First-principles data

The (001) surface of alpha-HgI2 (space group P42/nmc) (ending in I over Hg, from the bulk band edges) was studied in HSE06 hybrid DFT, where its ionization energy equals 6.6 eV.
Within r2SCAN meta-GGA, Mg_Ga–Zn_Ga in zinc-blende gallium monophosphide is found to have a binding energy (positive if they attract) (Mg_Ga(-1) + Zn_Ga(-1) → Mg_Ga–Zn_Ga(-2)) of -0.34 eV.
Within r2SCAN meta-GGA, ZnIn4Ga(101) surface (space group I422) (terminated by a half layer of In, with Ga beneath and, on the other side, terminated by a half layer of In, with In and Zn beneath) is found to have a mean surface energy of 0.45 J/m² and a mean tensile surface stress averaged over directions of 0.9 N/m.
Within r2SCAN meta-GGA, N_O–N_O in C-type yttrium sesquioxide is found to have a metastable transition level above valence band (+1/0) of 2.69 eV, a metastable transition level above valence band (0/-1) of 2.33 eV and a metastable transition level above valence band (-1/-2) of 2.28 eV.
Hole self-trapping in Li5TaO5 (space group C2/m) was studied in r2SCAN meta-GGA, where its trapping energy equals 0.81 eV, its level above valence band equals 2.28 eV, its distortion energy equals 1.47 eV and its hopping barrier equals 0.27 eV.
CsBa2Cr2F11(103) surface (space group I4/mmm) (terminated by a half layer of F, with 2 F beneath, from the bulk band edges) was studied in r2SCAN+U, where its electron affinity equals 2.4 eV.
Within r2SCAN+rVV10, the (111) surface of SnO (space group Cmce) (ending in SnO over O, from the bulk band edges) is found to have an ionization energy of 5.1 eV. In experiments on SnO (P4/nmm), the ionisation energy is 4.65 eV (film, p-type, measured in air, photoelectron spectroscopy in air).
Within r2SCAN meta-GGA, a random alloy of Ga0.1Sc0.9TaO4 (space group P2/c) is found to have a formation energy of -3.4 eV per atom.
γ-lithium iodate(100) surface (Li-terminated, with O beneath, from the bulk band edges) was studied in r2SCAN meta-GGA, where its ionization energy equals 6.8 eV.
Te3SeO8 (space group P-1) was studied in HSE06 hybrid DFT, where its calculated layer band gap equals 4.07 eV.
NaSbBr4 (space group C2/c) was studied in r2SCAN+rVV10, where its layer thickness between outermost nuclei equals 6.12 Å, its layer spacing in the crystal equals 7.85 Å and its shortest contact between layers equals 3.86 Å.
niobium(IV) selenide (space group P63/mmc) was studied in r2SCAN+rVV10, where its magnetic moment equals 0.0 μB per atom.
A random alloy of Mo0.5Ta1.5B (space group I4/mcm) was studied in r2SCAN meta-GGA (remark: The cell didn't keep the structure that is given, since the atoms of one kind of site moved 0.24 Å together, so its values are those of a distorted form), where its mixing energy equals -24.6 meV/atom, its interaction parameter equals -0.197 eV per shared site, its density equals 13.85 g/cm³ and its volume above Vegard's law equals -0.1 %.
A random alloy of SrMg2SbAs (space group P-3m1) was studied in r2SCAN+rVV10, where its mean nearest neighbour distances (Mg–Sb) equals 2.84 Å and its mean nearest neighbour distances (Mg–As) equals 2.71 Å.
P vacancy in BeZnSi2P4 (space group I-4) (in the growth that favours it most) was studied in r2SCAN with HSE06 band edges, where its formation energy with Fermi level at valence band top (charge +1) equals 1.57 eV, its formation energy with Fermi level at valence band top (charge 0) equals 2.54 eV, its formation energy with Fermi level at valence band top (charge -1) equals 3.94 eV, its formation energy with Fermi level at valence band top (charge -2) equals 6.22 eV and its formation energy with Fermi level at valence band top (charge -3) equals 8.63 eV.
Within r2SCAN meta-GGA, GdLuO3 (space group Pnma) is found to have a volume of 14 Å³ per atom.
orthorhombic potassium cyanide(100) surface (space group Pmmn) (KCN-terminated, with KCN beneath) was studied in r2SCAN meta-GGA, where its tensile surface stress averaged over directions equals -0.2 N/m.
Within r2SCAN+rVV10, a disordered solid solution of Mg0.25Cd0.75Se (space group P63mc) is found to have a formation energy of -0.9 eV per atom.
Within r2SCAN meta-GGA, the (100) surface of BaUTiO6 (space group P21/c) (ending in Ba over O) is found to have a calculated gap at face of 2.31 eV.
Within HSE06 hybrid DFT, the Cl_O defect in heidornite (Na2Ca3B5O8(SO4)2(OH)2Cl) (site 8f at 0.22 0.03 0.39) is found to have a transition level above valence band (+1/-1) of 4.66 eV and a transition level below conduction band (+1/-1) of 2.85 eV.
Y14ScIn(101) surface (space group P4/mmm) (Y7In-terminated, with Y7Sc beneath and, on the other side, Y7Sc-terminated, with Y7In beneath) was studied in r2SCAN meta-GGA, where its mean surface energy equals 0.96 J/m² and its mean tensile surface stress averaged over directions equals 0.3 N/m.
A dilute Ir dopant in SrPd2Sb2 (space group P4/nmm) was studied in r2SCAN meta-GGA (remark: it replaces Pd), where its heat of solution at saturation equals 0.05 eV and its change of volume equals -3.4 Å³ per solute atom.
Ti on Mg's site in LiNbO3-type MgTiO3 (space group R3c) was studied in r2SCAN with HSE06 band edges, where its emission width at 300 K (hole capture at charge +1) equals 0.57 eV.
Within r2SCAN with HSE06 band edges, the Se_Sb defect in Ti2Ni2GaSb (space group I-42d) (remark: further charges may be stable) is found to have a transition level above valence band (+1/0) of 0.70 eV and a transition level below conduction band (+1/0) of 0.02 eV.